First-principles data

- TaPt5 in P4/mmm: PBEsol density of states within about 0.2 eV of the Fermi level 1.213 states/eV per atom